Relaxed structures from a DFT study of P on S's site at the Zn core of the 30° Shockley partial in ZnS (F-43m)

They can include metastable forms and reference structures, such as a clean host or a free molecule. Learned potentials proposed many of the starting structures, and made any amorphous part.

The defect in the dipole's cell (PS287Zn288, charge -1), relaxed in r2SCAN:
576
Lattice="20.4859 -18.6917 0.9476 19.2474 18.6917 -1.1336 0 0 15.2456" pbc="T T T"
Zn 12.671 9.67 -0.462
Zn 19.339 9.685 -0.454
Zn 25.907 9.767 -0.52
S 12.691 12.035 -0.461
S 25.908 12.079 -0.486
S 21.559 5.805 -0.357
Zn 17.12 6.593 -0.378
Zn 23.712 6.655 -0.423
S 17.084 8.927 -0.379
S 23.744 8.964 -0.434
S 19.305 12.06 -0.356
Zn 14.921 12.788 -0.392
Zn 21.512 12.829 -0.418
Zn 21.615 3.505 -0.271
S 21.554 15.175 -0.337
Zn 17.186 15.93 -0.304
S 24.025 -0.409 -0.074
Zn 19.608 0.387 -0.089
Zn 26.148 0.444 -0.105
Zn 12.994 0.33 -0.022
S 22.007 -3.505 0.093
Zn 17.559 -2.727 0.092
Zn 24.198 -2.743 0.115
S 15.393 -3.518 0.169
S 28.749 -3.447 0.219
Zn 28.738 -5.836 0.309
S 13.269 -6.651 0.358
Zn 11.037 -2.728 0.392
Zn 30.991 -2.782 0.539
Zn 8.857 -5.835 0.557
S 8.845 -3.538 0.641
S 35.442 -3.548 0.626
Zn 4.515 -2.711 0.742
S 31.176 -0.402 0.809
S 37.77 -0.412 0.758
Zn 35.606 0.38 0.802
S 4.583 -0.373 0.851
Zn 2.423 0.408 0.915
Zn 9.137 0.308 0.962
S 35.745 2.711 0.984
Zn 4.835 3.514 1.095
Zn 31.466 3.603 1.116
S 9.325 2.677 1.221
S 31.448 5.896 1.184
Zn 29.251 0.628 1.318
S 29.253 2.871 1.35
Zn 7.123 6.589 1.254
S 11.559 5.761 1.417
Zn 27.015 6.694 1.358
S 27.029 8.994 1.376
Zn 24.805 12.864 1.425
Zn 11.576 3.372 1.463
S 18.246 5.825 1.547
S 24.856 5.858 1.481
Zn 13.77 6.544 1.492
Zn 20.441 6.623 1.524
S 13.762 8.904 1.46
S 20.407 8.944 1.533
Zn 15.979 9.676 1.503
Zn 22.598 9.726 1.454
S 16.002 12.03 1.523
S 22.61 12.06 1.492
Zn 18.22 12.82 1.533
S 16.123 2.708 1.608
S 22.742 2.705 1.645
Zn 18.307 3.497 1.629
Zn 24.882 3.551 1.559
S 18.257 15.166 1.603
Zn 20.477 15.955 1.574
S 20.734 -0.405 1.832
S 27.323 -0.388 1.83
Zn 16.316 0.379 1.819
Zn 22.896 0.391 1.817
S 14.171 -0.411 1.888
S 23.083 -15.943 2.027
S 18.689 -3.508 2.006
S 25.358 -3.493 2.04
Zn 20.869 -2.731 1.986
Zn 18.708 -15.175 2.06
S 18.763 -12.843 2.129
S 25.374 -12.828 2.119
Zn 20.972 -12.054 2.102
S 20.986 -9.717 2.121
Zn 23.193 -8.946 2.127
S 16.558 -6.618 2.149
S 23.186 -6.603 2.092
Zn 18.744 -5.833 2.091
Zn 25.39 -5.848 2.129
Zn 27.565 -2.755 2.087
Zn 14.263 -2.726 2.07
Zn 14.41 -12.039 2.213
S 27.619 -9.737 2.194
Zn 16.586 -8.935 2.167
S 29.848 -6.613 2.232
S 14.395 -9.732 2.251
Zn 29.837 -8.988 2.283
Zn 12.161 -5.865 2.272
S 12.129 -3.58 2.261
Zn 9.977 -8.929 2.397
S 9.961 -6.629 2.446
Zn 32.077 -5.891 2.386
S 32.111 -3.523 2.448
Zn 34.356 -2.777 2.533
S 5.581 -3.507 2.636
Zn 7.793 -2.695 2.566
S 7.836 -0.387 2.75
S 34.481 -0.425 2.697
Zn 32.353 0.425 2.737
Zn 38.88 0.39 2.671
S 1.316 -0.391 2.813
Zn 5.706 0.405 2.761
Zn 34.696 3.523 2.9
S 5.93 2.748 3.002
S 32.481 2.734 3.004
Zn 8.203 3.435 3.112
Zn 30.348 6.682 3.106
S 8.219 5.809 3.168
Zn 28.115 3.643 3.269
S 28.145 5.925 3.252
Zn 10.448 6.542 3.305
S 10.446 8.917 3.257
Zn 25.899 9.765 3.284
S 25.897 12.075 3.324
S 12.767 2.669 3.412
S 14.912 5.805 3.412
S 21.556 5.833 3.449
Zn 17.117 6.584 3.443
Zn 23.73 6.642 3.387
S 17.095 8.925 3.417
S 23.717 8.958 3.37
Zn 12.662 9.673 3.354
Zn 19.305 9.706 3.418
S 12.685 12.036 3.352
S 19.31 12.048 3.439
Zn 14.91 12.794 3.422
Zn 21.518 12.835 3.402
S 26.01 2.744 3.47
Zn 14.957 3.457 3.491
Zn 21.615 3.514 3.534
S 21.551 15.173 3.473
Zn 17.18 15.938 3.511
S 19.443 2.715 3.554
S 10.934 -0.539 3.7
S 17.448 -0.399 3.741
S 24.027 -0.409 3.74
Zn 19.61 0.392 3.722
Zn 26.151 0.442 3.707
Zn 12.994 0.33 3.789
Zn 21.998 -15.169 3.936
S 22.008 -3.504 3.904
Zn 17.56 -2.723 3.904
Zn 24.199 -2.744 3.927
S 19.779 -15.963 3.959
S 22.061 -12.829 4.005
Zn 17.682 -12.052 4.042
Zn 24.28 -12.059 4.023
S 24.301 -9.711 4.036
Zn 19.883 -8.942 4.028
S 19.864 -6.611 3.999
S 26.524 -6.597 4.046
Zn 22.058 -5.84 3.991
S 15.394 -3.515 3.98
S 28.75 -3.447 4.03
S 15.479 -12.849 4.108
S 17.685 -9.726 4.068
Zn 26.518 -8.96 4.09
Zn 15.441 -5.829 4.057
Zn 28.737 -5.836 4.12
Zn 13.292 -8.951 4.167
S 13.27 -6.65 4.17
Zn 11.034 -2.729 4.202
S 11.089 -9.71 4.289
Zn 8.853 -5.837 4.367
S 35.438 -3.544 4.439
Zn 30.991 -2.782 4.35
S 8.841 -3.541 4.452
Zn 4.515 -2.712 4.553
S 31.177 -0.402 4.62
S 37.769 -0.408 4.57
Zn 35.604 0.382 4.614
S 4.583 -0.375 4.662
Zn 2.423 0.408 4.726
Zn 9.137 0.308 4.774
S 35.744 2.713 4.796
Zn 4.835 3.514 4.906
Zn 31.468 3.603 4.927
S 9.326 2.676 5.032
S 31.449 5.896 4.996
Zn 29.251 0.627 5.129
Zn 7.122 6.589 5.066
S 29.255 2.87 5.162
S 11.561 5.762 5.228
Zn 27.018 6.693 5.168
S 27.017 8.993 5.181
Zn 24.808 12.865 5.242
Zn 11.576 3.372 5.276
S 24.856 5.858 5.292
Zn 13.771 6.544 5.307
S 13.769 8.905 5.265
S 20.413 8.939 5.322
Zn 15.984 9.678 5.316
Zn 22.607 9.733 5.282
S 16.003 12.03 5.329
S 22.609 12.062 5.307
Zn 18.219 12.814 5.345
S 16.122 2.709 5.42
S 22.739 2.715 5.45
Zn 18.306 3.493 5.446
Zn 24.884 3.548 5.37
S 18.243 5.825 5.362
Zn 20.437 6.611 5.353
S 18.258 15.159 5.409
Zn 20.477 15.955 5.389
S 20.734 -0.401 5.643
S 27.325 -0.389 5.642
Zn 16.315 0.378 5.631
Zn 22.895 0.397 5.626
S 14.17 -0.41 5.699
S 23.083 -15.943 5.838
S 18.69 -3.506 5.817
Zn 20.87 -2.728 5.797
Zn 18.708 -15.174 5.871
S 18.763 -12.842 5.941
S 25.373 -12.828 5.93
Zn 20.972 -12.054 5.914
S 20.987 -9.718 5.933
Zn 23.193 -8.947 5.939
S 23.186 -6.603 5.903
Zn 18.744 -5.831 5.902
Zn 25.391 -5.849 5.941
S 25.359 -3.495 5.851
Zn 27.566 -2.756 5.899
Zn 14.261 -2.726 5.881
Zn 14.411 -12.038 6.025
S 27.616 -9.738 6.006
Zn 16.588 -8.935 5.979
S 16.559 -6.617 5.96
S 29.844 -6.613 6.044
S 14.397 -9.732 6.062
Zn 29.833 -8.988 6.096
Zn 12.158 -5.866 6.082
S 12.127 -3.58 6.071
Zn 9.969 -8.93 6.205
Zn 32.072 -5.889 6.2
S 9.956 -6.63 6.255
S 32.108 -3.522 6.26
Zn 34.352 -2.775 6.346
S 5.58 -3.507 6.448
Zn 7.793 -2.695 6.378
S 34.48 -0.423 6.508
Zn 32.351 0.426 6.549
Zn 38.88 0.393 6.483
S 1.315 -0.392 6.624
S 7.836 -0.387 6.561
Zn 5.706 0.405 6.573
Zn 34.695 3.524 6.712
S 5.93 2.747 6.813
S 32.481 2.735 6.817
Zn 8.203 3.435 6.923
Zn 30.348 6.682 6.917
S 8.219 5.808 6.979
Zn 28.115 3.642 7.08
S 28.145 5.925 7.062
Zn 10.448 6.541 7.116
S 10.446 8.917 7.065
Zn 25.899 9.764 7.099
S 25.897 12.074 7.137
S 12.766 2.669 7.224
S 14.911 5.805 7.225
Zn 23.73 6.642 7.204
S 17.094 8.925 7.222
S 23.716 8.958 7.183
Zn 12.662 9.673 7.162
Zn 19.305 9.706 7.228
S 12.685 12.036 7.161
S 19.31 12.048 7.244
Zn 14.91 12.794 7.235
Zn 21.518 12.835 7.226
S 26.009 2.743 7.28
Zn 14.957 3.457 7.305
Zn 21.615 3.514 7.348
S 21.556 5.833 7.261
Zn 17.116 6.584 7.268
S 21.551 15.173 7.285
Zn 17.179 15.938 7.319
S 19.443 2.715 7.367
S 10.934 -0.539 7.511
S 24.028 -0.411 7.545
Zn 19.61 0.392 7.535
Zn 26.15 0.442 7.518
S 17.448 -0.4 7.552
Zn 12.993 0.331 7.601
Zn 21.999 -15.168 7.747
S 22.008 -3.505 7.714
Zn 17.56 -2.723 7.715
Zn 24.2 -2.745 7.737
S 19.78 -15.961 7.77
S 22.061 -12.828 7.816
Zn 24.28 -12.059 7.835
S 24.301 -9.711 7.848
Zn 19.883 -8.942 7.839
S 19.864 -6.611 7.81
Zn 22.058 -5.841 7.802
S 15.393 -3.515 7.791
S 28.749 -3.447 7.843
S 15.479 -12.849 7.92
Zn 17.682 -12.052 7.853
S 17.685 -9.727 7.88
Zn 26.518 -8.959 7.903
S 26.524 -6.597 7.858
Zn 15.441 -5.829 7.868
Zn 28.737 -5.836 7.933
Zn 13.291 -8.951 7.976
S 13.269 -6.65 7.98
Zn 11.033 -2.729 8.014
S 11.087 -9.711 8.094
Zn 8.852 -5.838 8.18
S 35.438 -3.544 8.248
Zn 30.99 -2.782 8.164
S 8.841 -3.541 8.264
Zn 4.515 -2.712 8.368
S 31.176 -0.402 8.432
S 37.768 -0.408 8.379
Zn 35.603 0.382 8.426
S 4.583 -0.375 8.473
Zn 2.423 0.408 8.538
Zn 9.137 0.307 8.586
S 35.744 2.713 8.608
Zn 4.836 3.515 8.718
Zn 31.466 3.604 8.739
S 9.325 2.676 8.844
S 31.447 5.896 8.808
Zn 29.251 0.628 8.941
Zn 7.123 6.589 8.877
S 29.253 2.871 8.974
S 11.559 5.76 9.038
Zn 27.015 6.693 8.98
S 27.027 8.992 8.985
Zn 11.575 3.372 9.088
S 24.856 5.856 9.104
Zn 13.769 6.543 9.121
S 13.761 8.903 9.07
S 20.406 8.944 9.112
Zn 15.976 9.675 9.129
Zn 22.598 9.725 9.112
S 16.002 12.03 9.135
S 22.609 12.059 9.122
Zn 24.805 12.863 9.058
S 16.122 2.708 9.232
Zn 24.881 3.549 9.18
S 18.245 5.825 9.177
Zn 20.441 6.623 9.181
Zn 18.219 12.819 9.157
S 18.257 15.166 9.214
Zn 20.477 15.955 9.203
S 22.742 2.702 9.254
Zn 18.306 3.496 9.263
Zn 16.315 0.379 9.443
Zn 22.896 0.389 9.434
S 14.17 -0.411 9.51
S 20.734 -0.406 9.452
S 27.324 -0.388 9.453
S 23.084 -15.943 9.649
S 18.689 -3.509 9.627
Zn 20.869 -2.732 9.608
Zn 18.708 -15.174 9.683
S 25.374 -12.828 9.742
Zn 20.972 -12.054 9.725
S 20.986 -9.718 9.744
S 23.186 -6.603 9.714
Zn 18.744 -5.834 9.713
S 25.358 -3.494 9.662
Zn 27.565 -2.755 9.71
Zn 14.261 -2.726 9.693
S 18.762 -12.842 9.752
Zn 14.41 -12.039 9.837
S 27.619 -9.737 9.817
Zn 16.586 -8.936 9.79
Zn 23.193 -8.946 9.751
S 16.558 -6.618 9.771
Zn 25.39 -5.848 9.753
S 14.395 -9.732 9.873
Zn 29.837 -8.989 9.908
S 29.847 -6.613 9.855
Zn 12.16 -5.865 9.893
S 12.128 -3.58 9.882
Zn 9.975 -8.93 10.014
Zn 32.077 -5.891 10.013
S 9.96 -6.629 10.066
S 32.11 -3.523 10.071
Zn 34.356 -2.778 10.159
Zn 7.793 -2.696 10.191
S 5.58 -3.507 10.26
S 34.48 -0.425 10.32
Zn 38.88 0.39 10.295
S 1.316 -0.391 10.435
S 7.835 -0.387 10.372
Zn 5.705 0.405 10.384
Zn 32.352 0.425 10.361
Zn 34.695 3.523 10.524
S 5.93 2.748 10.624
S 32.481 2.735 10.628
Zn 8.203 3.436 10.734
Zn 30.345 6.682 10.729
S 8.219 5.809 10.79
Zn 28.112 3.644 10.892
S 28.142 5.927 10.875
Zn 10.449 6.542 10.928
S 10.451 8.917 10.878
Zn 25.906 9.765 10.903
S 25.907 12.077 10.947
S 12.765 2.668 11.034
S 14.91 5.802 11.035
Zn 23.713 6.653 11.014
S 17.08 8.926 11.017
S 23.743 8.963 10.989
Zn 12.671 9.67 10.977
S 12.691 12.034 10.974
S 19.304 12.058 11.04
Zn 14.92 12.787 11.049
Zn 21.51 12.826 11.048
S 26.006 2.745 11.093
Zn 14.956 3.458 11.117
S 21.561 5.804 11.065
Zn 17.119 6.593 11.087
Zn 19.334 9.681 11.098
S 21.553 15.174 11.096
Zn 17.185 15.93 11.134
S 19.442 2.703 11.176
Zn 21.615 3.504 11.151
S 10.934 -0.538 11.322
Zn 19.608 0.386 11.344
Zn 26.148 0.444 11.33
S 17.447 -0.406 11.363
S 24.026 -0.41 11.359
Zn 12.994 0.33 11.413
S 22.008 -3.506 11.526
Zn 17.559 -2.728 11.526
Zn 24.199 -2.744 11.549
S 19.779 -15.963 11.582
Zn 21.999 -15.169 11.559
S 22.061 -12.829 11.627
Zn 24.281 -12.059 11.646
S 19.863 -6.612 11.621
Zn 22.058 -5.841 11.613
S 15.392 -3.518 11.602
S 15.479 -12.849 11.732
Zn 17.682 -12.052 11.665
S 17.684 -9.727 11.691
S 24.301 -9.711 11.66
Zn 26.519 -8.959 11.714
Zn 19.882 -8.943 11.651
S 26.524 -6.597 11.67
Zn 15.44 -5.832 11.68
Zn 28.737 -5.836 11.744
S 28.749 -3.448 11.654
Zn 13.289 -8.952 11.789
S 13.268 -6.651 11.791
Zn 11.035 -2.728 11.825
S 11.086 -9.71 11.908
Zn 8.856 -5.835 11.99
Zn 30.991 -2.782 11.974
S 8.844 -3.538 12.075
S 35.441 -3.548 12.061
Zn 4.514 -2.712 12.18
S 31.176 -0.402 12.244
S 37.77 -0.412 12.192
Zn 35.606 0.38 12.238
S 4.583 -0.373 12.285
Zn 2.423 0.408 12.349
Zn 9.138 0.31 12.396
S 35.745 2.711 12.419
Zn 4.835 3.515 12.529
Zn 31.465 3.603 12.55
S 31.447 5.896 12.619
S 9.326 2.678 12.655
Zn 7.123 6.589 12.689
Zn 29.25 0.628 12.752
S 29.253 2.871 12.785
Zn 27.009 6.696 12.792
S 27.023 8.995 12.804
Zn 11.577 3.374 12.898
S 11.561 5.761 12.85
S 24.85 5.86 12.916
Zn 13.772 6.545 12.93
S 13.774 8.904 12.888
P 20.416 8.939 12.944
Zn 16.006 9.665 12.939
Zn 22.542 9.719 12.907
S 22.637 12.079 12.93
Zn 24.814 12.876 12.865
S 16.112 2.693 13.042
Zn 24.876 3.554 12.992
S 18.235 5.793 12.985
Zn 20.428 6.678 12.974
S 16.012 12.024 12.952
Zn 18.239 12.798 12.967
S 18.261 15.155 13.031
Zn 20.478 15.953 13.011
S 22.737 2.707 13.072
Zn 18.296 3.484 13.068
Zn 22.894 0.394 13.248
S 14.167 -0.417 13.322
S 20.734 -0.406 13.265
S 27.323 -0.387 13.264
Zn 16.312 0.369 13.254
S 18.689 -3.51 13.439
Zn 20.869 -2.732 13.42
S 23.083 -15.943 13.461
Zn 18.708 -15.175 13.495
Zn 20.972 -12.055 13.537
S 23.185 -6.603 13.526
Zn 18.743 -5.834 13.524
S 25.358 -3.494 13.474
Zn 27.564 -2.755 13.521
Zn 14.26 -2.73 13.504
S 18.763 -12.843 13.563
S 25.374 -12.828 13.553
Zn 14.409 -12.039 13.648
S 20.986 -9.718 13.556
S 27.62 -9.737 13.628
Zn 16.585 -8.936 13.602
Zn 23.193 -8.946 13.562
S 16.558 -6.618 13.583
Zn 25.39 -5.848 13.564
S 14.395 -9.732 13.685
Zn 29.838 -8.989 13.719
S 29.848 -6.613 13.666
Zn 12.159 -5.867 13.705
S 12.127 -3.582 13.694
Zn 9.971 -8.93 13.829
Zn 32.078 -5.892 13.822
S 9.96 -6.629 13.878
S 32.111 -3.524 13.882
Zn 34.357 -2.779 13.969
Zn 7.799 -2.689 14.002
S 5.59 -3.495 14.071
S 34.481 -0.426 14.132
Zn 38.881 0.39 14.106
S 1.317 -0.391 14.247
S 7.838 -0.382 14.184
Zn 5.705 0.405 14.195
Zn 32.353 0.424 14.172
Zn 34.696 3.523 14.334
S 5.93 2.748 14.435
S 32.481 2.734 14.439
Zn 8.203 3.435 14.546
Zn 30.345 6.682 14.54
S 8.219 5.809 14.602
Zn 28.112 3.644 14.703
S 28.142 5.927 14.685
Zn 10.449 6.542 14.738
S 10.451 8.917 14.69
S 12.765 2.668 14.847
S 14.91 5.802 14.847
S 26.006 2.745 14.903
Zn 14.956 3.458 14.924
S 19.443 2.705 14.988
S 10.934 -0.538 15.135
S 17.447 -0.405 15.175
S 19.78 -15.963 15.393
Zn 21.999 -15.169 15.37
S 22.062 -12.828 15.439
S 19.863 -6.612 15.433
Zn 22.058 -5.841 15.425
S 15.479 -12.85 15.543
Zn 17.682 -12.052 15.476
Zn 24.281 -12.059 15.458
S 17.684 -9.727 15.502
S 24.301 -9.71 15.471
Zn 26.519 -8.959 15.525
Zn 19.882 -8.942 15.462
S 26.524 -6.597 15.481
Zn 15.441 -5.831 15.492
Zn 13.289 -8.952 15.6
S 11.086 -9.71 15.721
